Simulation summary

monoclinic Cr8TaZr3 in Cm, substitutional yttrium on the zirconium site (next to 12 Cr, 3 Ta and 1 Zr), 1 of 9 replaced by PBEsol → substitution energy 1.61 eV
hexagonal ILa5Sn3 in P63/mcm, substitutional selenium on the iodine site, 1 of 4 replaced by PET-MAD-S 1.6 (machine-learned potential) → substitution energy -1.64 eV
orthorhombic ordered In0.25Ga0.5Al0.25As in Pmm2, substitutional iron on the gallium site (site 1 of 2), 1 of 8 replaced by PET-OMat-S+D3(BJ) (machine-learned potential) → substitution energy 1.61 eV
tetragonal GeHf2 in I4/mcm, substitutional arsenic on the germanium site, 1 of 8 replaced by PBEsol → substitution energy -0.51 eV